First-principles data

Q: What does PET-OMat-S (machine-learned potential) give for Pd3AuCu4 in Pmm2 (remark: without LO-TO splitting)?
A: The maximum zone-center phonon frequency (no LO-TO splitting) is 226 cm^-1.